First-principles data

* Cr-Ni-Cu compound Cr₂Ni₉Cu in P4/mmm: DFT-r2SCAN volume 10.9 Å³ per atom
* W₄Cr₂Al₃C₃ (tungsten chromium aluminum carbide) in C2/c: DFT-r2SCAN volume 12.8 Å³ per atom